{"formula": "Σ3 (111)[1-10] symmetric tilt grain boundary (coherent twin) in fcc Rh", "xc": "DFT-r2SCAN", "remark": "this method missed its lab check", "E_GB [J m-2]": 0.133, "area-normalised excess volume [angstrom]": 0.00}
{"formula": "Σ83 (735)[11-2] symmetric tilt grain boundary in rock-salt TiN", "xc": "DFT-r2SCAN", "remark": "not checked against measurements", "E_GB [J m-2]": 2.541, "excess volume normalized by grain boundary area [angstrom]": 0.50}
{"formula": "Σ13 (001) twist grain boundary in fcc Al", "xc": "DFT-r2SCAN", "remark": "this method missed its lab check", "E_GB [J m-2]": 0.477, "area-normalised excess volume [angstrom]": 0.27}
{"formula": "the Σ21 (4-21)[11-2] symmetric tilt grain boundary in bcc Nb", "xc": "RPBE", "remark": "the same calculation in r2SCAN missed its lab check", "E_GB [J m-2]": 1.157}
{"formula": "Σ5 (210)[001] symmetric tilt grain boundary in rutile TiO2", "xc": "DFT-HSE06", "remark": "not checked against measurements; may depend on the cell's size; a lower structure may exist", "E_GB [J m-2]": 0.798}
{"formula": "Σ19 (532)[-111] symmetric tilt grain boundary in CsCl-type RuAl", "xc": "DFT-r2SCAN", "remark": "not checked against measurements", "E_GB [J m-2]": 1.484, "area-normalised excess volume [angstrom]": 0.22}
{"formula": "(20-23)/(20-23) symmetric tilt interface with common [1-210] axis between two grains of hcp Ru", "xc": "DFT-PBEsol", "remark": "the same calculation in r2SCAN missed its lab check", "E_GB [J m-2]": 1.888}
{"formula": "CsCl-type NiAl Σ3 (55-1)/(117)[1-10] asymmetric tilt boundary", "xc": "DFT-r2SCAN", "remark": "not checked against measurements; a lower structure may exist", "E_GB [J m-2]": 0.751, "area-normalised excess volume [angstrom]": 0.28}
{"formula": "the (021) twin boundary in monoclinic HfO2", "xc": "DFT-HSE06", "remark": "not checked against measurements", "E_GB [J m-2]": 1.268}
{"formula": "(-112) twin boundary in the monoclinic phase of ZrO₂", "xc": "DFT-PBEsol", "remark": "not checked against measurements; a lower structure may exist; may depend on the cell's size", "E_GB [J m-2]": 1.285}
{"formula": "Σ83 (119)[1-10] symmetric tilt grain boundary in rock-salt ZrN", "xc": "DFT-r2SCAN", "remark": "not checked against measurements", "E_GB [J m-2]": 2.17, "area-normalised excess volume [angstrom]": 1.06}
{"formula": "Σ21 (111) twist grain boundary in diamond-cubic Si", "xc": "DFT-PBEsol", "remark": "not checked against measurements", "E_GB [J m-2]": 0.526}
{"formula": "Σ39 (752)[-111] symmetric tilt grain boundary in bcc W", "xc": "DFT-PBEsol", "remark": "the same calculation in r2SCAN missed its lab check", "E_GB [J m-2]": 2.636}
{"formula": "the Σ13 (431)[-111] symmetric tilt grain boundary in fcc Ir", "xc": "RPBE", "remark": "the same calculation in r2SCAN missed its lab check", "E_GB [J m-2]": 1.698}
{"formula": "asymmetric 52.2° grain boundary (5 -11 3)/(-5 -9 7) (Σ31) in CsCl-type IrAl", "xc": "DFT-r2SCAN", "remark": "not checked against measurements; may depend on the cell's size", "E_GB [J m-2]": 1.56}
{"formula": "Σ33 (225)[1-10] symmetric tilt grain boundary in fcc Ag", "xc": "DFT-r2SCAN", "remark": "this method missed its lab check; may include another fault beside the boundary; a lower structure may exist; may depend on the cell's size", "E_GB [J m-2]": 0.387, "area-normalised excess volume [angstrom]": 0.20}
{"formula": "Σ83 (992)[1-10] symmetric tilt grain boundary in bcc Ta", "xc": "RPBE", "remark": "the same calculation in r2SCAN missed its lab check; may depend on the cell's size", "E_GB [J m-2]": 1.149}
{"formula": "asymmetric 26.5° grain boundary (7 -12 4)/(-13 -6 2) (Σ19) in fcc Cu", "xc": "DFT-PBEsol", "remark": "not checked against measurements; may depend on the cell's size", "E_GB [J m-2]": 1.04}
{"formula": "asymmetric (-7 7 -2)/(-5 5 -6) interface between θ-CuAl₂ grains misoriented by 33°", "xc": "RPBE", "remark": "not checked against measurements; may depend on the cell's size", "E_GB [J m-2]": 0.46}
{"formula": "Σ13 (320)[001] symmetric tilt grain boundary in rock-salt HfN", "xc": "DFT-PBEsol", "remark": "not checked against measurements", "E_GB [J m-2]": 2.136}
{"formula": "Σ9 (114)[1-10] symmetric tilt grain boundary in diamond-cubic Ge", "xc": "DFT-HSE06", "remark": "not checked against measurements; a lower structure may exist; may depend on the cell's size; the boundary is a wide layer", "E_GB [J m-2]": 0.336}
{"formula": "asymmetric 61.9° grain boundary (1 -5 5)/(-7 -1 1) (Σ17) in A15 Mo3Al", "xc": "DFT-r2SCAN", "remark": "not checked against measurements; may depend on the cell's size", "E_GB [J m-2]": 2.06}
{"formula": "asymmetric 33.6° grain boundary (-2 -13 5)/(-3 -3 2) (Σ33) in CsCl-type OsAl", "xc": "RPBE", "remark": "not checked against measurements", "E_GB [J m-2]": 1.4}
{"formula": "Σ3 (11-1)//(-1-15) asymmetric [1-10] tilt boundary of a rock-salt TaC bicrystal", "xc": "RPBE", "remark": "not checked against measurements", "E_GB [J m-2]": 1.876}
{"formula": "Σ9 (111)/(-1-15)[1-10] asymmetric tilt grain boundary in bcc Mo", "xc": "DFT-PBEsol", "remark": "the same calculation in r2SCAN missed its lab check", "E_GB [J m-2]": 2.226}
{"formula": "(22-43)/(22-43) symmetric tilt interface with common [1-100] axis between two grains of hcp Hf", "xc": "DFT-r2SCAN", "remark": "this method missed its lab check", "E_GB [J m-2]": 0.876, "excess volume normalized by grain boundary area [angstrom]": 0.16}
{"formula": "Σ59 (7-13)[11-2] symmetric tilt grain boundary in fluorite CoSi2", "xc": "DFT-PBEsol", "remark": "not checked against measurements; may include another fault beside the boundary; a lower structure may exist", "E_GB [J m-2]": 1.113}
{"formula": "(41-53) TB in WC (WC type)", "xc": "DFT-PBEsol", "remark": "not checked against measurements", "E_GB [J m-2]": 4.058}
{"formula": "(30-32)[1-210] symmetric tilt grain boundary in AlB2-type TiB2", "xc": "DFT-PBEsol", "remark": "not checked against measurements", "E_GB [J m-2]": 2.646}
{"formula": "the (701)[010] symmetric tilt grain boundary in β-Sn", "xc": "RPBE", "remark": "the same calculation in r2SCAN missed its lab check; may depend on the cell's size; the boundary is a wide layer; sensitive to the k-points", "E_GB [J m-2]": 0.183}
{"formula": "asymmetric 48.2° grain boundary (5 -7 1)/(-1 -1 1) (Σ15) in fluorite PtAl2", "xc": "RPBE", "remark": "not checked against measurements", "E_GB [J m-2]": 0.73}
{"formula": "asymmetric (-3 7 -6)/(-3 1 -6) grain boundary with a misorientation of 47° in C11b MoSi₂", "xc": "DFT-r2SCAN", "remark": "not checked against measurements; a lower structure may exist", "E_GB [J m-2]": 2.25}